Calculated properties

Calculations on KYMnWO6 (P21) with r2SCAN yield an energy of formation of -2.69 eV per atom.
With r2SCAN, we obtain for orthorhombic cobalt sulfarsenide (Pmn2_1, orthorhombic) an energy of formation of -0.48 eV per atom.